Calculated properties

optB86b-vdW on r²SCAN geometries gives dissolved Fe in TaC [Fm-3m] (rich limits set by the pure elements or spontaneous vacancies, ignoring other compounds) (remark: the same calculation in r2SCAN missed its lab check) an equilibrium activation energy Q for diffusion via Ta vacancies in the Ta-rich limit, measured from its lowest-energy site of 7.44 eV, an equilibrium Ea for C-vacancy-assisted diffusion from the ground-state site, Ta-rich of 3.17 eV, an equilibrium Ea for Ta-vacancy-assisted diffusion from the ground-state site, C-rich of 6.84 eV and an equilibrium activation energy Q for diffusion via C vacancies in the C-rich limit, measured from its lowest-energy site of 4.96 eV.
r2SCAN predicts that Cu impurity in NTa [P-62m, #189] (element-rich limits at μi = μi(pure element) or where a vacancy formation energy reaches zero, other compounds neglected) (remark: this method missed its lab check; may not be converged with the cell's size; this route is in doubt) has an equilibrium activation energy Q for diffusion via Ta vacancies in the Ta-rich limit, measured from its lowest-energy site of 6.62 eV and an equilibrium Ea for Ta-vacancy-assisted diffusion from the ground-state site, N-rich of 3.92 eV.
optB86b-vdW on r²SCAN geometries gives Nb impurity in Si2Ta [P6222, #180] (element-rich limits at μi = μi(pure element) or where a vacancy formation energy reaches zero, other compounds neglected) (remark: the same calculation in r2SCAN missed its lab check; this route is in doubt) an equilibrium activation energy Q for diffusion via Ta vacancies in the Ta-rich limit, measured from its lowest-energy site of 8.46 eV and an equilibrium Ea for Ta-vacancy-assisted diffusion from the ground-state site, Si-rich of 7.10 eV.
RPBE on r²SCAN geometries predicts that Ir impurity in NTa2 [P-31m, #162] (element-rich limits at μi = μi(pure element) or where a vacancy formation energy reaches zero, other compounds neglected) (remark: the same calculation in r2SCAN missed its lab check) has an equilibrium activation energy Q for diffusion via Ta vacancies in the Ta-rich limit, measured from its lowest-energy site of 4.90 eV and an equilibrium Ea for Ta-vacancy-assisted diffusion from the ground-state site, N-rich of 3.72 eV.